Relaxed structures from a DFT study of Y at the Σ5 (001) twist grain boundary in bcc Mo

They can include metastable forms and reference structures, such as a clean host or a free molecule. Learned potentials proposed many of the starting structures, and made any amorphous part.

A slab (Mo163Y), relaxed in r2SCAN with the first 32 atoms held:
164
Lattice="9.9636 0 0 0 9.9636 0 0 0 38.3" pbc="T T F"
Mo 6.091 0.108 15.738
Mo 8.925 0.887 15.743
Mo 5.013 2.987 15.703
Mo 1.109 5.09 15.738
Mo 3.943 5.869 15.743
Mo 0.031 7.969 15.703
Mo 1.841 2.189 15.95
Mo 8.189 3.787 15.952
Mo 6.823 7.171 15.95
Mo 3.207 8.769 15.952
Mo 3.747 1.057 17.239
Mo 6.282 4.921 17.241
Mo 8.729 6.039 17.239
Mo 1.3 9.903 17.241
Mo 6.525 2.136 17.725
Mo 3.495 3.86 17.706
Mo 1.543 7.118 17.725
Mo 8.477 8.842 17.706
Mo 9.441 1.721 18.032
Mo 0.591 4.265 18.031
Mo 4.458 6.703 18.032
Mo 5.572 9.247 18.031
Mo 1.653 2.368 19.405
Mo 8.374 3.621 19.4
Mo 6.635 7.35 19.405
Mo 3.392 8.603 19.4
Mo 7.506 0.505 19.589
Mo 4.61 1.551 19.585
Mo 5.417 4.436 19.588
Mo 2.524 5.487 19.589
Mo 9.592 6.533 19.585
Mo 0.435 9.418 19.588
Mo 8.78 1.109 6.5
Mo 2.246 1.885 6.504
Mo 4.793 3.1 6.502
Mo 8.227 3.881 6.504
Mo 0.806 5.091 6.501
Mo 4.243 5.868 6.501
Mo 6.786 7.078 6.504
Mo 0.256 7.859 6.502
Mo 2.803 9.075 6.504
Mo 6.233 9.85 6.5
Mo 1.017 0.008 7.944
Mo 4.032 0.987 7.944
Mo 6.993 1.999 7.941
Mo 0.048 2.98 7.94
Mo 3.008 3.991 7.943
Mo 6.025 4.974 7.946
Mo 8.987 5.984 7.946
Mo 2.041 6.968 7.943
Mo 5.001 7.979 7.94
Mo 8.019 8.959 7.941
Mo 6.013 0.001 9.538
Mo 8.999 0.994 9.538
Mo 5.012 2.988 9.534
Mo 8.007 3.983 9.549
Mo 1.026 4.986 9.538
Mo 4.023 5.973 9.538
Mo 7.006 6.976 9.549
Mo 0.037 7.971 9.534
Mo 2.028 1.992 9.55
Mo 3.021 8.967 9.55
Mo 4.015 0.996 11.111
Mo 7.005 1.994 11.098
Mo 0.034 2.988 11.098
Mo 3.024 3.982 11.099
Mo 6.017 4.98 11.109
Mo 8.995 5.979 11.109
Mo 2.025 6.977 11.099
Mo 5.015 7.97 11.098
Mo 8.008 8.964 11.098
Mo 1.034 9.962 11.111
Mo 6.013 0.007 12.674
Mo 9 0.988 12.675
Mo 2.018 1.996 12.721
Mo 5.014 2.99 12.665
Mo 8.016 3.981 12.721
Mo 1.026 4.992 12.673
Mo 4.023 5.967 12.674
Mo 6.996 6.978 12.721
Mo 0.035 7.969 12.665
Mo 3.031 8.962 12.721
Mo 7.006 2.012 14.229
Mo 0.033 2.987 14.222
Mo 3.026 3.965 14.23
Mo 2.024 6.994 14.23
Mo 5.016 7.972 14.222
Mo 8.007 8.947 14.229
Mo 1.073 0.006 14.261
Mo 3.977 0.988 14.26
Mo 6.051 4.991 14.26
Mo 8.961 5.968 14.259
Mo 2.523 0.503 21.054
Mo 9.503 1.537 21.059
Mo 6.529 2.495 21.066
Mo 3.499 3.496 21.07
Mo 0.53 4.456 21.057
Mo 7.506 5.486 21.055
Mo 4.52 6.518 21.054
Mo 1.545 7.476 21.073
Mo 8.483 8.479 21.064
Mo 5.512 9.438 21.059
Mo 1.528 2.488 22.626
Mo 8.5 3.502 22.623
Mo 6.511 7.47 22.617
Mo 3.517 8.485 22.621
Mo 7.505 0.504 22.657
Mo 4.518 1.504 22.657
Mo 5.509 4.492 22.653
Mo 2.522 5.486 22.658
Mo 9.502 6.483 22.659
Mo 0.527 9.473 22.657
Mo 2.524 0.505 24.2
Mo 9.5 1.507 24.214
Mo 6.512 2.497 24.196
Mo 3.514 3.494 24.21
Mo 0.532 4.49 24.201
Mo 7.504 5.481 24.201
Mo 4.516 6.489 24.192
Mo 1.531 7.483 24.205
Mo 8.502 8.473 24.201
Mo 5.518 9.472 24.198
Mo 7.505 0.512 25.793
Mo 4.515 1.501 25.794
Mo 1.522 2.493 25.8
Mo 8.508 3.484 25.796
Mo 5.522 4.488 25.785
Mo 2.522 5.484 25.799
Mo 9.509 6.479 25.803
Mo 6.509 7.483 25.772
Mo 3.507 8.48 25.793
Mo 0.525 9.477 25.799
Mo 6.514 2.502 27.312
Mo 3.508 3.489 27.348
Mo 7.515 5.457 27.348
Mo 4.504 6.49 27.329
Mo 1.524 7.498 27.331
Mo 8.515 8.471 27.336
Mo 5.521 9.48 27.336
Mo 2.518 0.497 27.352
Mo 9.486 1.508 27.408
Mo 0.535 4.502 27.35
Mo 4.512 1.517 28.949
Mo 5.534 4.503 28.945
Mo 6.503 7.466 28.882
Mo 7.465 0.493 28.95
Mo 1.502 2.485 28.963
Mo 8.495 3.488 28.986
Mo 2.509 5.505 28.963
Mo 9.517 6.486 28.985
Mo 3.522 8.467 28.986
Mo 0.564 9.447 28.975
Mo 6.432 2.512 30.293
Mo 1.513 7.563 30.323
Mo 2.571 0.707 30.445
Mo 3.518 3.564 30.439
Mo 0.641 4.366 30.431
Mo 7.518 5.567 30.411
Mo 4.647 6.484 30.41
Mo 8.4 8.399 30.389
Mo 5.564 9.352 30.412
Y 9.425 1.413 31.154
Mo 6.556 7.455 31.793
Mo 1.943 2.717 31.898

A slab (Mo163Y), relaxed in r2SCAN with the first 32 atoms held:
164
Lattice="9.9636 0 0 0 9.9636 0 0 0 38.3" pbc="T T F"
Mo 6.091 0.108 15.738
Mo 8.925 0.887 15.743
Mo 5.013 2.987 15.703
Mo 1.109 5.09 15.738
Mo 3.943 5.869 15.743
Mo 0.031 7.969 15.703
Mo 1.841 2.189 15.95
Mo 8.189 3.787 15.952
Mo 6.823 7.171 15.95
Mo 3.207 8.769 15.952
Mo 3.747 1.057 17.239
Mo 6.282 4.921 17.241
Mo 8.729 6.039 17.239
Mo 1.3 9.903 17.241
Mo 6.525 2.136 17.725
Mo 3.495 3.86 17.706
Mo 1.543 7.118 17.725
Mo 8.477 8.842 17.706
Mo 9.441 1.721 18.032
Mo 0.591 4.265 18.031
Mo 4.458 6.703 18.032
Mo 5.572 9.247 18.031
Mo 1.653 2.368 19.405
Mo 8.374 3.621 19.4
Mo 6.635 7.35 19.405
Mo 3.392 8.603 19.4
Mo 7.506 0.505 19.589
Mo 4.61 1.551 19.585
Mo 5.417 4.436 19.588
Mo 2.524 5.487 19.589
Mo 9.592 6.533 19.585
Mo 0.435 9.418 19.588
Mo 8.779 1.105 6.501
Mo 2.243 1.881 6.504
Mo 4.791 3.095 6.502
Mo 8.224 3.877 6.504
Mo 0.805 5.087 6.501
Mo 4.24 5.864 6.501
Mo 6.785 7.074 6.505
Mo 0.254 7.855 6.502
Mo 2.802 9.07 6.504
Mo 6.231 9.846 6.5
Mo 1.015 0.004 7.944
Mo 4.03 0.984 7.944
Mo 6.992 1.996 7.941
Mo 0.046 2.976 7.94
Mo 3.007 3.987 7.943
Mo 6.023 4.971 7.945
Mo 8.986 5.981 7.946
Mo 2.039 6.965 7.943
Mo 5 7.975 7.94
Mo 8.018 8.956 7.941
Mo 8.998 0.991 9.538
Mo 5.01 2.985 9.534
Mo 8.005 3.98 9.549
Mo 1.024 4.983 9.538
Mo 4.022 5.97 9.538
Mo 7.004 6.973 9.549
Mo 0.036 7.968 9.534
Mo 3.019 8.964 9.55
Mo 6.012 9.962 9.538
Mo 2.027 1.988 9.55
Mo 4.014 0.994 11.111
Mo 7.004 1.992 11.098
Mo 0.033 2.986 11.098
Mo 3.022 3.979 11.099
Mo 6.016 4.977 11.109
Mo 8.994 5.976 11.109
Mo 2.024 6.974 11.099
Mo 5.014 7.968 11.098
Mo 8.006 8.962 11.098
Mo 1.033 9.96 11.11
Mo 6.012 0.005 12.675
Mo 8.999 0.986 12.675
Mo 2.017 1.994 12.721
Mo 5.013 2.988 12.665
Mo 8.015 3.979 12.721
Mo 1.025 4.99 12.673
Mo 4.022 5.965 12.674
Mo 6.995 6.976 12.721
Mo 0.034 7.967 12.665
Mo 3.03 8.96 12.721
Mo 7.006 2.011 14.229
Mo 0.033 2.986 14.222
Mo 3.025 3.964 14.23
Mo 2.024 6.992 14.23
Mo 5.015 7.971 14.222
Mo 8.006 8.945 14.229
Mo 1.072 0.005 14.261
Mo 3.976 0.987 14.26
Mo 6.051 4.989 14.26
Mo 8.961 5.966 14.259
Mo 2.522 0.504 21.053
Mo 9.499 1.534 21.06
Mo 6.527 2.493 21.067
Mo 3.501 3.497 21.069
Mo 0.528 4.454 21.056
Mo 7.505 5.485 21.058
Mo 4.518 6.519 21.056
Mo 1.544 7.475 21.071
Mo 8.481 8.478 21.065
Mo 5.509 9.438 21.059
Mo 1.529 2.488 22.62
Mo 8.498 3.504 22.619
Mo 6.51 7.469 22.619
Mo 3.516 8.485 22.621
Mo 7.504 0.507 22.656
Mo 4.518 1.501 22.656
Mo 5.508 4.488 22.655
Mo 2.522 5.487 22.658
Mo 9.501 6.484 22.657
Mo 0.527 9.472 22.657
Mo 2.519 0.504 24.199
Mo 9.495 1.501 24.203
Mo 6.511 2.498 24.195
Mo 3.519 3.497 24.209
Mo 0.533 4.488 24.198
Mo 7.507 5.484 24.204
Mo 4.516 6.49 24.199
Mo 1.529 7.48 24.216
Mo 8.498 8.471 24.205
Mo 5.508 9.472 24.203
Mo 7.512 0.508 25.8
Mo 4.521 1.493 25.799
Mo 1.528 2.497 25.78
Mo 8.497 3.502 25.791
Mo 5.502 4.489 25.798
Mo 2.512 5.496 25.796
Mo 9.51 6.492 25.795
Mo 6.51 7.479 25.779
Mo 3.509 8.466 25.788
Mo 0.537 9.465 25.796
Mo 2.523 0.503 27.342
Mo 9.492 1.486 27.345
Mo 6.509 2.498 27.317
Mo 3.524 3.51 27.348
Mo 0.529 4.493 27.338
Mo 7.52 5.482 27.349
Mo 4.514 6.482 27.34
Mo 8.502 8.476 27.343
Mo 5.496 9.478 27.345
Mo 1.527 7.48 27.404
Mo 1.527 2.496 28.895
Mo 6.508 7.479 28.896
Mo 7.466 0.518 28.977
Mo 4.528 1.539 28.979
Mo 8.489 3.458 28.978
Mo 5.55 4.478 28.976
Mo 2.517 5.462 28.957
Mo 9.472 6.49 28.959
Mo 3.546 8.471 28.958
Mo 0.534 9.498 28.96
Mo 6.509 2.499 30.331
Mo 2.549 0.635 30.4
Mo 9.637 1.466 30.426
Mo 3.377 3.533 30.429
Mo 0.503 4.362 30.398
Mo 7.542 5.628 30.429
Mo 4.644 6.456 30.399
Mo 8.373 8.506 30.402
Mo 5.473 9.332 30.427
Y 1.527 7.479 31.078
Mo 1.526 2.5 31.799
Mo 6.508 7.483 31.799
